First-principles data

At the DFT (PBEsol) level, Mn4Co8Al2SnSi (C2/m) shows a mean distance from Sn to its 8 nearest neighbours of 2.535 Å and a mean distance from Si to its 8 nearest neighbours of 2.391 Å.